Relaxed structures from a DFT study of a Ge dangling bond (backed by two Si and one Ge) near the interface of SiO2 on relaxed Si0.25Ge0.75(001)

They can include metastable forms and reference structures, such as a clean host or a free molecule. Learned potentials proposed many of the starting structures, and made any amorphous part.

A reaction's end (Ge70H4O72Si66), relaxed in r2SCAN:
212
Lattice="11.2212 0 0 0 11.2212 0 0.0683 0.5976 30.4881" pbc="T T T"
O 10.592 5.557 0.092
O 11.156 0.326 0.348
O 3.587 11.131 0.44
Ge 6.689 1.181 0.495
Ge 1.683 7.428 0.471
O 5.386 9.307 0.454
Si 4.807 4.823 0.71
Si 6.691 6.388 0.715
Si 0.989 1.494 0.815
Si 10.099 10.384 0.822
Si 9.647 4.498 0.885
Si 5.898 8.378 1.708
Si 2.778 0.383 1.82
Ge 5.687 2.944 1.924
Ge 2.919 5.823 1.862
Ge 0.117 8.652 1.95
Ge 8.359 0.197 2.026
Ge 11.064 3.045 2.102
Ge 8.325 5.762 2.312
Ge 4.192 1.611 3.324
Ge 1.471 4.415 3.322
Ge 4.315 7.271 3.273
Ge 7.064 9.827 3.313
Ge 1.599 10.031 3.307
Ge 9.879 7.28 3.409
Ge 9.726 1.604 3.512
Ge 7.031 4.202 3.579
Ge 0.056 0.143 4.736
Ge 5.606 0.093 4.68
Si 2.846 3.016 4.746
Si 2.935 8.631 4.733
Ge 0.047 5.793 4.767
Ge 5.586 5.754 4.779
Si 8.496 8.621 4.813
Si 8.455 2.95 4.98
Ge 1.455 1.604 6.122
Ge 1.494 7.232 6.106
Ge 7.081 7.177 6.13
Si 4.248 9.982 6.146
Ge 7.015 1.496 6.178
Si 4.193 4.373 6.162
Si 9.878 4.389 6.194
Si 9.875 9.989 6.159
Ge 2.866 0.169 7.535
Ge 5.609 2.97 7.538
Ge 2.838 5.785 7.548
Ge 0.055 8.605 7.541
Ge 5.653 8.604 7.526
Ge 0.047 2.99 7.559
Ge 8.477 5.774 7.566
Ge 8.483 11.355 7.567
Ge 4.226 1.592 8.997
Ge 9.86 1.582 8.985
Ge 7.068 4.34 8.972
Ge 1.457 4.372 8.987
Ge 4.244 7.206 8.959
Ge 9.862 7.205 8.981
Ge 1.474 9.984 8.986
Ge 7.073 9.963 8.982
Si 2.868 3.016 10.379
Si 8.487 2.977 10.373
Ge 11.232 5.744 10.389
Ge 5.628 5.762 10.36
Si 2.88 8.597 10.374
Si 8.472 8.602 10.36
Ge 0.047 11.383 10.406
Ge 5.662 11.392 10.387
Ge 1.472 7.161 11.734
Ge 7.08 7.186 11.72
Si 4.262 9.978 11.734
Si 9.826 9.967 11.729
Ge 1.486 1.634 11.773
Ge 7.104 1.611 11.784
Si 9.837 4.335 11.771
Si 4.233 4.38 11.758
Ge 8.431 5.725 13.133
Ge 11.196 8.532 13.066
Ge 5.664 8.595 13.122
Ge 2.937 11.421 13.124
Ge 0.04 3.017 13.211
Ge 5.665 3.059 13.153
Ge 2.84 5.731 13.191
Ge 8.511 11.375 13.175
Ge 1.384 9.992 14.362
Ge 9.842 7.088 14.543
Ge 4.228 7.201 14.549
Ge 4.366 1.608 14.586
Ge 9.87 1.603 14.636
Ge 7.1 9.947 14.569
Ge 1.487 4.33 14.727
Ge 7.007 4.465 14.679
Si 3.054 8.95 15.655
Si 8.502 8.526 15.911
Si 8.428 3.012 15.982
Ge 5.733 11.338 16.009
Ge 0.15 11.367 15.959
Si 2.894 2.84 16.06
Ge 11.207 5.758 16.125
Ge 5.566 5.933 16.138
H 2.04 8.012 16.706
Si 2.156 0.765 17.143
Si 10.275 9.565 17.075
Si 7.197 1.547 17.32
Si 0.614 7.76 17.338
Si 4.248 4.309 17.376
Si 7.069 7.385 17.428
Ge 3.945 10.281 17.374
Ge 9.885 4.177 17.515
H 10.921 3.147 17.987
O 8.402 0.937 18.3
O 7.741 6.253 18.38
Si 5.544 2.69 18.532
O 3.266 5.074 18.5
O 6.533 8.545 18.469
O 9.87 9.973 18.621
O 1.86 0.81 18.793
O 4.349 1.667 19.007
O 0.916 7.731 18.953
Si 8.865 5.489 19.249
Si 8.995 11.107 19.377
Si 2.908 1.606 19.736
O 0.874 5.241 19.684
Si 2.362 4.629 19.773
O 9.907 6.601 19.828
O 2.226 3.051 19.873
O 6.248 3.188 19.905
Si 0.282 6.703 20.037
Si 6.659 9.167 19.961
O 7.707 10.391 20.053
O 9.97 0.617 20.467
O 8.146 4.832 20.55
O 5.211 9.694 20.49
Si 6.696 4.266 20.998
O 5.572 5.429 21.043
O 7.152 8.015 21.01
O 3.174 1.02 21.204
O 2.977 5.125 21.171
O 3.952 7.516 21.256
O 0.65 7.178 21.525
Si 4.214 5.987 21.705
Si 4.411 8.995 21.723
Si 10.549 11.46 21.943
O 3.122 9.835 22.193
O 10.042 9.943 22.165
O 0.937 11.447 22.195
O 6.818 3.493 22.397
Si 2.547 11.346 22.381
Si 6.927 7.991 22.618
O 5.52 8.771 22.916
O 9.887 1.232 23.027
Si 0.493 6.92 23.109
O 6.9 6.472 23.162
O 4.218 5.852 23.317
O 11.016 5.495 23.398
O 8.128 8.686 23.401
Si 9.649 9.155 23.509
O 3.081 0.637 23.823
O 1.923 7.011 23.836
O 10.735 8.01 23.763
Si 6.552 3.052 23.92
O 5.165 2.248 24.07
Si 9.306 1.956 24.346
O 9.811 3.467 24.323
O 7.694 1.994 24.353
Si 3.209 6.308 24.5
Si 10.124 4.992 24.649
Si 7.173 5.927 24.669
O 6.571 4.422 24.808
O 9.661 10.111 24.774
Si 4.067 1.379 24.876
O 8.774 5.856 24.859
O 2.801 4.999 25.338
O 3.926 7.385 25.461
O 9.805 1.248 25.718
O 3.171 2.423 25.715
O 6.522 6.994 25.713
O 4.767 11.58 25.941
O 10.976 5.103 26.01
Si 10.223 10.935 26.003
O 0.617 10.806 26.114
Si 3.216 3.872 26.407
Si 5.189 7.594 26.451
O 5.222 9.16 26.878
O 4.658 4.185 27.062
Si 4.514 10.591 27.214
O 9.583 10.309 27.353
O 2.906 10.446 27.371
Si 1.426 11.042 27.504
O 2.186 3.863 27.627
Si 10.738 5.08 27.599
O 1.329 1.391 27.829
O 5.008 6.709 27.796
O 9.234 5.591 27.939
O 10.949 3.571 28.193
Si 5.242 5.155 28.21
O 6.807 4.758 28.326
O 0.585 6.117 28.253
Si 1.189 2.882 28.408
O 5.047 11.179 28.647
Si 10.3 9.762 28.694
O 0.64 10.232 28.668
O 10.336 8.164 28.875
Si 8.075 5.437 29.053
Si 0.186 7.091 29.491
O 4.527 4.952 29.647
H 7.446 2.325 29.74
O 7.54 6.839 29.719
O 9.498 10.405 29.934
O 1.598 2.854 29.964
O 8.674 4.485 30.242
Si 5.111 11.35 30.283
H 2.758 9.045 30.429

A reaction's end (Ge70H4O72Si66), relaxed in r2SCAN:
212
Lattice="11.2212 0 0 0 11.2212 0 0.0683 0.5976 30.4881" pbc="T T T"
O 10.587 5.563 0.111
O 11.14 0.324 0.349
O 3.575 11.128 0.435
Ge 6.679 1.174 0.503
Ge 1.681 7.427 0.487
O 5.368 9.298 0.469
Si 4.801 4.818 0.703
Si 6.685 6.38 0.717
Si 0.972 1.494 0.808
Si 10.09 10.378 0.829
Si 9.641 4.492 0.889
Si 5.886 8.365 1.717
Si 2.761 0.38 1.812
Ge 5.671 2.936 1.924
Ge 2.912 5.811 1.865
Ge 8.346 0.186 2.032
Ge 0.103 8.646 1.959
Ge 11.05 3.035 2.109
Ge 8.311 5.747 2.316
Ge 4.172 1.603 3.322
Ge 1.457 4.406 3.326
Ge 4.301 7.259 3.281
Ge 7.047 9.817 3.318
Ge 1.583 10.029 3.31
Ge 9.86 7.27 3.413
Ge 9.71 1.595 3.517
Ge 7.011 4.192 3.584
Ge 0.034 0.133 4.743
Si 2.824 3.002 4.749
Si 2.912 8.62 4.736
Ge 5.581 11.3 4.679
Ge 5.566 5.741 4.787
Ge 0.027 5.782 4.768
Si 8.474 8.607 4.818
Si 8.433 2.938 4.984
Ge 1.431 1.593 6.128
Ge 1.467 7.221 6.112
Ge 7.058 7.164 6.137
Ge 6.989 1.481 6.176
Si 4.169 4.358 6.165
Si 9.856 4.379 6.196
Si 4.223 9.969 6.15
Si 9.85 9.976 6.163
Ge 2.834 0.15 7.54
Ge 5.579 2.947 7.538
Ge 0.019 8.587 7.548
Ge 5.623 8.587 7.531
Ge 0.022 2.98 7.563
Ge 2.809 5.767 7.55
Ge 8.452 5.76 7.572
Ge 8.45 11.338 7.568
Ge 4.193 1.571 9.002
Ge 9.825 1.571 8.977
Ge 7.039 4.318 8.965
Ge 1.429 4.359 8.998
Ge 4.21 7.188 8.962
Ge 9.824 7.192 8.998
Ge 7.041 9.946 8.987
Ge 1.437 9.963 8.991
Ge 5.591 5.727 10.35
Si 2.834 2.99 10.388
Si 8.457 2.964 10.372
Ge 11.204 5.735 10.399
Si 2.838 8.572 10.379
Si 8.419 8.582 10.381
Ge 5.623 11.366 10.392
Ge 11.215 11.362 10.396
Ge 7.017 7.148 11.728
Si 4.219 9.948 11.738
Si 9.781 9.955 11.737
Ge 1.432 1.605 11.762
Ge 7.067 1.593 11.774
Si 9.807 4.322 11.772
Si 4.2 4.359 11.764
Ge 1.437 7.147 11.758
Ge 8.411 5.721 13.134
Ge 5.556 8.513 13.138
Ge 11.168 8.547 13.079
Ge 2.859 11.372 13.11
Ge 5.653 3.047 13.153
Ge 11.23 2.998 13.204
Ge 2.812 5.7 13.205
Ge 8.458 11.368 13.181
Ge 1.375 9.957 14.417
Ge 4.275 1.623 14.538
Ge 9.823 7.09 14.541
Ge 7.062 9.861 14.518
Ge 9.845 1.585 14.63
Ge 4.103 7.185 14.64
Ge 1.438 4.317 14.733
Ge 6.983 4.469 14.681
Ge 5.28 10.977 15.735
Si 8.492 8.523 15.929
Si 2.663 8.639 15.922
Si 8.474 3.065 15.96
Ge 0.096 11.357 15.963
Si 2.85 2.82 16.075
Ge 11.243 5.828 16.122
Ge 5.546 5.926 16.143
H 6.733 0.493 16.688
Si 10.3 9.523 17.091
Si 2.087 0.752 17.167
Si 0.83 7.844 17.234
Si 4.253 4.283 17.364
Si 7.058 7.386 17.437
Ge 3.765 10.165 17.428
Si 7.37 1.679 17.456
Ge 9.932 4.23 17.49
H 10.944 3.175 17.956
O 8.556 1.068 18.413
O 7.732 6.255 18.386
O 3.295 5.069 18.489
O 6.543 8.561 18.475
Si 5.539 2.677 18.553
O 9.897 9.977 18.63
O 1.84 0.831 18.825
O 1.024 7.727 18.888
O 4.368 1.629 19.017
Si 8.895 5.516 19.229
Si 9.078 11.126 19.416
Si 2.92 1.605 19.75
O 0.897 5.246 19.657
Si 2.385 4.644 19.764
O 9.948 6.64 19.759
O 2.278 3.065 19.887
O 6.259 3.205 19.905
Si 0.33 6.735 19.963
Si 6.698 9.201 19.957
O 7.736 10.439 20.021
O 10.057 0.61 20.508
O 8.184 4.846 20.534
O 5.255 9.727 20.5
Si 6.732 4.287 20.99
O 5.604 5.445 21.026
O 7.208 8.057 21.009
O 3.186 1.021 21.218
O 2.998 5.162 21.155
O 4.007 7.534 21.247
O 0.664 7.189 21.474
Si 4.248 6.002 21.693
Si 4.457 9.01 21.724
Si 10.599 11.454 21.992
O 3.163 9.834 22.201
O 10.06 9.946 22.186
O 0.979 11.426 22.256
O 6.851 3.51 22.389
Si 2.589 11.341 22.405
Si 6.966 8.003 22.614
O 5.564 8.787 22.918
O 9.935 1.24 23.059
O 6.924 6.478 23.14
Si 0.522 6.915 23.057
O 4.254 5.848 23.304
O 11.04 5.493 23.366
O 8.163 8.673 23.422
Si 9.683 9.142 23.523
O 10.777 8 23.744
O 3.137 0.628 23.838
O 1.956 6.999 23.78
Si 6.585 3.068 23.914
O 5.205 2.253 24.074
O 7.734 2.022 24.35
Si 9.345 1.969 24.371
O 9.874 3.472 24.371
Si 3.231 6.308 24.476
Si 10.16 5.015 24.638
Si 7.196 5.939 24.65
O 6.592 4.438 24.799
O 8.797 5.863 24.831
O 9.697 10.093 24.79
Si 4.108 1.389 24.887
O 2.815 5.007 25.326
O 3.943 7.389 25.439
O 9.813 1.239 25.74
O 3.194 2.434 25.704
O 6.541 7.007 25.692
O 11.004 5.178 26
Si 10.242 10.929 26.016
O 4.799 11.6 25.964
O 0.635 10.806 26.125
Si 3.231 3.882 26.398
Si 5.205 7.6 26.43
O 5.235 9.165 26.863
O 4.674 4.195 27.05
Si 4.532 10.592 27.219
O 9.597 10.302 27.362
O 2.924 10.447 27.374
Si 1.444 11.043 27.514
O 2.204 3.866 27.622
Si 10.751 5.098 27.586
O 1.352 1.394 27.832
O 5.026 6.716 27.777
O 9.245 5.602 27.935
O 10.957 3.573 28.139
Si 5.255 5.165 28.199
O 6.818 4.763 28.318
O 0.6 6.107 28.279
Si 1.193 2.889 28.393
Si 10.314 9.758 28.704
O 0.653 10.237 28.679
O 5.06 11.166 28.659
O 10.353 8.16 28.879
Si 8.085 5.44 29.048
Si 0.192 7.086 29.509
O 4.532 4.963 29.633
H 7.433 2.321 29.746
O 7.543 6.836 29.723
O 9.498 10.394 29.939
O 1.565 2.87 29.958
O 8.682 4.481 30.233
Si 5.105 11.341 30.294
H 2.754 9.048 30.449

A reaction's end (Ge70H4O72Si66), relaxed in r2SCAN:
212
Lattice="11.2212 0 0 0 11.2212 0 0.0683 0.5976 30.4881" pbc="T T T"
O 10.585 5.562 0.102
O 11.143 0.321 0.35
O 3.579 11.127 0.438
Ge 6.679 1.177 0.499
Ge 1.677 7.429 0.479
O 5.377 9.302 0.459
Si 4.801 4.82 0.708
Si 6.686 6.383 0.719
Si 0.977 1.49 0.81
Si 10.087 10.377 0.823
Si 9.643 4.495 0.888
Si 5.888 8.373 1.714
Si 2.767 0.38 1.817
Ge 5.676 2.939 1.926
Ge 2.914 5.819 1.864
Ge 8.348 0.192 2.029
Ge 0.104 8.648 1.956
Ge 11.058 3.039 2.106
Ge 8.316 5.753 2.317
Ge 4.18 1.606 3.326
Ge 1.465 4.411 3.327
Ge 4.304 7.266 3.281
Ge 7.052 9.824 3.319
Ge 1.586 10.029 3.311
Ge 9.867 7.275 3.416
Ge 9.716 1.599 3.515
Ge 7.019 4.196 3.585
Ge 0.043 0.14 4.744
Si 2.92 8.626 4.741
Ge 5.593 11.31 4.687
Si 2.834 3.01 4.752
Ge 5.575 5.749 4.787
Ge 0.037 5.788 4.772
Si 8.483 8.615 4.821
Si 8.444 2.944 4.986
Ge 1.443 1.599 6.13
Ge 1.479 7.226 6.12
Ge 7.069 7.171 6.141
Ge 7.003 1.491 6.187
Si 4.181 4.366 6.17
Si 9.867 4.385 6.2
Si 4.236 9.976 6.154
Si 9.861 9.983 6.168
Ge 2.851 0.16 7.543
Ge 5.639 8.596 7.538
Ge 0.035 2.987 7.567
Ge 5.594 2.963 7.55
Ge 2.826 5.776 7.56
Ge 8.465 5.768 7.575
Ge 0.034 8.598 7.556
Ge 8.469 11.348 7.578
Ge 4.21 1.581 9.009
Ge 9.847 1.578 8.991
Ge 7.056 4.336 8.981
Ge 1.444 4.363 9.003
Ge 4.229 7.198 8.973
Ge 9.838 7.199 9.002
Ge 1.458 9.976 8.997
Ge 7.058 9.954 8.997
Si 2.849 2.998 10.397
Si 8.474 2.972 10.38
Ge 11.22 5.742 10.402
Ge 5.615 5.754 10.374
Si 2.862 8.587 10.388
Si 8.44 8.59 10.392
Ge 0.029 11.377 10.412
Ge 5.643 11.379 10.401
Si 9.812 9.963 11.739
Ge 1.468 1.613 11.795
Ge 7.088 1.601 11.787
Si 9.824 4.33 11.776
Si 4.218 4.369 11.766
Ge 1.456 7.159 11.755
Ge 7.034 7.183 11.766
Si 4.242 9.964 11.755
Ge 8.426 5.725 13.142
Ge 11.185 8.545 13.086
Ge 11.245 3.01 13.215
Ge 5.661 3.056 13.159
Ge 2.83 5.717 13.201
Ge 5.592 8.573 13.186
Ge 2.91 11.388 13.15
Ge 8.488 11.367 13.182
Ge 1.394 9.959 14.417
Ge 4.344 1.61 14.577
Ge 9.845 1.603 14.633
Ge 9.838 7.089 14.551
Ge 4.144 7.188 14.632
Ge 7.089 9.922 14.577
Ge 1.451 4.344 14.726
Ge 7.002 4.463 14.681
Si 8.511 8.528 15.93
Si 2.668 8.596 15.915
Si 2.887 2.874 16.046
Si 8.433 3.023 15.985
Ge 0.086 11.348 15.952
Ge 5.761 11.369 15.996
Ge 11.245 5.819 16.134
Ge 5.568 5.921 16.142
Ge 3.774 10.371 17.028
Si 2.043 0.861 17.126
Si 10.313 9.512 17.108
Si 7.22 1.554 17.338
Si 0.84 7.838 17.256
Si 4.271 4.299 17.385
Si 7.063 7.39 17.429
Ge 9.907 4.21 17.488
H 10.928 3.166 17.969
O 8.429 0.902 18.278
O 7.741 6.276 18.394
Si 5.555 2.669 18.545
O 3.308 5.085 18.508
O 6.494 8.552 18.46
H 3.975 10.017 18.498
O 9.895 9.935 18.65
O 1.865 0.804 18.787
O 1.033 7.714 18.906
O 4.372 1.61 18.98
Si 8.888 5.508 19.23
Si 9.014 11.084 19.374
Si 2.934 1.589 19.721
O 0.9 5.229 19.66
O 2.28 3.046 19.849
Si 2.389 4.629 19.766
O 9.951 6.62 19.772
O 6.237 3.175 19.926
Si 0.332 6.715 19.972
Si 6.659 9.163 19.955
O 7.711 10.384 20.042
O 9.976 0.62 20.459
O 8.165 4.836 20.527
O 5.216 9.695 20.499
Si 6.718 4.271 20.992
O 5.589 5.43 21.037
O 7.155 8.009 21
O 3.192 0.999 21.187
O 2.99 5.12 21.172
O 3.968 7.511 21.265
O 0.673 7.171 21.479
Si 4.23 5.979 21.706
Si 4.422 8.991 21.735
Si 10.562 11.468 21.935
O 3.13 9.828 22.202
O 10.051 9.953 22.154
O 0.951 11.453 22.183
O 6.852 3.509 22.398
Si 2.559 11.344 22.376
Si 6.941 7.987 22.61
O 5.539 8.773 22.92
O 9.908 1.245 23.02
Si 0.514 6.914 23.063
O 6.907 6.47 23.154
O 4.237 5.835 23.317
O 11.03 5.494 23.375
O 8.15 8.676 23.382
Si 9.669 9.15 23.491
O 10.762 8.008 23.723
O 3.097 0.646 23.812
O 1.942 7.003 23.797
Si 6.573 3.057 23.916
O 5.188 2.246 24.062
O 7.717 2.004 24.349
Si 9.329 1.962 24.345
O 9.845 3.469 24.343
Si 3.217 6.307 24.487
Si 10.144 5.005 24.638
Si 7.185 5.928 24.662
O 6.584 4.424 24.809
O 8.786 5.859 24.839
O 9.679 10.093 24.767
Si 4.082 1.386 24.869
O 2.798 5.01 25.339
O 3.935 7.389 25.444
O 9.82 1.235 25.709
O 3.183 2.435 25.698
O 6.532 6.998 25.704
O 4.77 11.587 25.941
O 10.989 5.144 26.002
Si 10.234 10.922 25.995
O 0.628 10.792 26.11
Si 3.22 3.878 26.401
Si 5.196 7.597 26.437
O 5.228 9.164 26.865
O 4.663 4.192 27.055
Si 4.519 10.591 27.211
O 9.589 10.302 27.345
O 2.912 10.441 27.37
Si 1.431 11.037 27.5
O 2.194 3.858 27.624
Si 10.741 5.088 27.589
O 1.333 1.389 27.815
O 5.014 6.714 27.784
O 9.236 5.595 27.936
O 10.949 3.57 28.158
Si 5.245 5.162 28.204
O 6.81 4.762 28.322
O 0.59 6.109 28.267
Si 1.185 2.879 28.394
O 5.049 11.174 28.648
Si 10.302 9.76 28.692
O 0.642 10.235 28.668
O 10.342 8.162 28.874
Si 8.078 5.438 29.051
Si 0.186 7.089 29.499
O 4.527 4.96 29.64
H 7.433 2.325 29.742
O 7.539 6.837 29.723
O 9.494 10.402 29.929
O 1.574 2.851 29.955
O 8.677 4.483 30.238
Si 5.105 11.344 30.285
H 2.749 9.05 30.44

A reaction's end (Ge70H4O72Si66), relaxed in r2SCAN:
212
Lattice="11.2212 0 0 0 11.2212 0 0.0683 0.5976 30.4881" pbc="T T T"
O 10.572 5.569 0.095
O 11.141 0.319 0.349
O 3.574 11.124 0.441
Ge 6.675 1.174 0.501
Ge 1.672 7.423 0.476
O 5.371 9.298 0.469
Si 4.798 4.819 0.709
Si 6.684 6.38 0.721
Si 0.974 1.489 0.807
Si 10.085 10.374 0.82
Si 9.639 4.495 0.884
Si 5.886 8.366 1.72
Si 2.762 0.378 1.818
Ge 5.67 2.936 1.926
Ge 2.908 5.814 1.864
Ge 8.345 0.186 2.027
Ge 0.1 8.644 1.953
Ge 11.053 3.038 2.102
Ge 8.313 5.747 2.318
Ge 4.175 1.602 3.326
Ge 1.459 4.407 3.327
Ge 4.298 7.261 3.282
Ge 7.05 9.818 3.32
Ge 1.581 10.025 3.309
Ge 9.863 7.27 3.415
Ge 9.711 1.596 3.511
Ge 7.013 4.191 3.585
Ge 0.035 0.134 4.74
Si 2.914 8.621 4.739
Ge 5.587 11.303 4.686
Si 2.829 3.004 4.752
Ge 5.567 5.743 4.787
Ge 0.03 5.783 4.772
Si 8.479 8.609 4.821
Si 8.437 2.938 4.984
Ge 1.433 1.593 6.126
Ge 1.472 7.221 6.118
Ge 7.061 7.165 6.138
Ge 6.996 1.484 6.185
Si 4.175 4.361 6.17
Si 9.859 4.378 6.198
Si 4.228 9.97 6.153
Si 9.855 9.978 6.166
Ge 2.839 0.153 7.539
Ge 5.587 2.956 7.548
Ge 5.629 8.588 7.535
Ge 0.027 2.98 7.564
Ge 2.818 5.772 7.559
Ge 8.455 5.76 7.573
Ge 0.026 8.591 7.554
Ge 8.46 11.34 7.575
Ge 4.193 1.579 9.001
Ge 9.84 1.569 8.987
Ge 7.048 4.328 8.981
Ge 1.433 4.361 8.998
Ge 4.222 7.191 8.975
Ge 9.826 7.194 8.998
Ge 7.047 9.948 8.992
Ge 1.453 9.963 8.996
Si 2.841 3.001 10.395
Si 8.468 2.961 10.376
Ge 5.606 5.743 10.377
Ge 11.207 5.737 10.396
Si 2.854 8.576 10.392
Si 8.426 8.581 10.388
Ge 5.62 11.37 10.385
Ge 11.243 11.366 10.407
Si 9.804 9.951 11.73
Ge 1.461 1.606 11.782
Ge 7.057 1.598 11.763
Si 9.815 4.325 11.774
Si 4.208 4.364 11.776
Ge 1.448 7.138 11.758
Ge 7.024 7.174 11.766
Si 4.235 9.956 11.753
Ge 8.416 5.715 13.144
Ge 11.178 8.531 13.082
Ge 8.436 11.339 13.142
Ge 2.922 11.409 13.14
Ge 0.031 3.009 13.207
Ge 5.65 3.046 13.165
Ge 2.822 5.707 13.223
Ge 5.578 8.559 13.186
Ge 1.441 9.943 14.386
Ge 4.374 1.573 14.599
Ge 9.745 1.651 14.558
Ge 9.85 7.057 14.553
Ge 4.102 7.218 14.65
Ge 7.072 9.906 14.58
Ge 6.979 4.47 14.688
Ge 1.457 4.308 14.756
Ge 11.057 11.176 15.72
Si 8.476 8.467 15.913
Si 8.388 3.026 16.009
Si 2.704 8.689 15.958
Ge 5.696 11.266 16.032
Si 2.937 2.845 16.067
Ge 5.533 5.937 16.14
Ge 11.25 5.794 16.157
H 0.83 0.806 16.752
Si 10.264 9.414 17.113
Si 0.871 7.827 17.24
Si 2.394 0.768 17.276
Si 7.189 1.494 17.309
Si 4.283 4.299 17.394
Si 7.043 7.358 17.438
Ge 3.951 10.138 17.435
Ge 9.893 4.194 17.512
H 10.908 3.143 17.986
O 8.425 0.888 18.26
O 7.718 6.232 18.392
Si 5.609 2.704 18.543
O 3.288 5.034 18.521
O 6.529 8.537 18.474
O 9.922 9.949 18.63
O 1.964 0.817 18.879
O 1.061 7.73 18.895
O 4.402 1.74 19.112
Si 8.894 5.527 19.249
Si 9.028 11.089 19.36
O 0.879 5.25 19.658
O 9.954 6.678 19.713
Si 2.965 1.652 19.844
O 6.42 3.239 19.839
Si 2.362 4.64 19.792
O 2.223 3.064 19.965
Si 0.331 6.748 19.956
Si 6.679 9.165 19.961
O 7.742 10.375 20.042
O 10 0.617 20.443
O 5.246 9.717 20.507
O 8.209 4.931 20.605
Si 6.762 4.3 20.991
O 5.575 5.401 21.021
O 7.167 8.009 21.008
O 2.968 5.18 21.177
O 3.237 1.057 21.301
O 4.013 7.528 21.269
O 0.651 7.197 21.471
Si 4.241 5.991 21.705
Si 4.451 9.01 21.739
Si 10.576 11.468 21.926
O 3.152 9.836 22.206
O 10.048 9.96 22.152
O 0.966 11.44 22.183
O 6.838 3.491 22.375
Si 2.571 11.34 22.423
Si 6.953 7.988 22.616
O 5.563 8.794 22.93
O 9.927 1.255 23.005
O 6.896 6.466 23.149
Si 0.517 6.93 23.056
O 4.249 5.835 23.317
O 11.021 5.518 23.37
O 8.173 8.651 23.393
Si 9.681 9.159 23.494
O 10.792 8.037 23.736
O 1.954 7 23.774
O 3.084 0.605 23.88
Si 6.571 3.043 23.898
O 5.189 2.226 24.055
O 7.724 1.997 24.326
Si 9.338 1.969 24.327
O 9.842 3.48 24.32
Si 3.221 6.305 24.48
Si 10.138 5.014 24.628
Si 7.175 5.92 24.655
O 6.582 4.411 24.79
O 8.777 5.861 24.836
O 9.672 10.113 24.762
Si 4.092 1.379 24.89
O 2.795 5.01 25.331
O 3.928 7.387 25.445
O 9.83 1.252 25.697
O 3.195 2.44 25.705
O 6.521 6.983 25.701
O 10.981 5.144 25.994
Si 10.237 10.938 25.989
O 4.796 11.599 25.967
O 0.629 10.798 26.103
Si 3.221 3.886 26.401
Si 5.191 7.595 26.437
O 5.23 9.162 26.862
O 4.663 4.207 27.051
Si 4.525 10.589 27.218
O 9.591 10.319 27.341
O 2.916 10.446 27.363
Si 1.435 11.041 27.494
O 2.195 3.864 27.624
Si 10.737 5.087 27.583
O 1.338 1.393 27.81
O 5.011 6.722 27.791
O 9.233 5.594 27.933
O 10.949 3.569 28.152
Si 5.243 5.169 28.207
O 6.806 4.765 28.324
O 0.584 6.108 28.262
Si 1.186 2.882 28.39
Si 10.305 9.766 28.683
O 0.646 10.239 28.661
O 5.049 11.161 28.66
O 10.343 8.167 28.859
Si 8.076 5.439 29.051
Si 0.179 7.09 29.492
O 4.523 4.961 29.641
H 7.429 2.32 29.744
O 7.539 6.837 29.725
O 9.495 10.4 29.924
O 1.571 2.851 29.952
O 8.673 4.481 30.236
Si 5.102 11.339 30.294
H 2.747 9.044 30.439
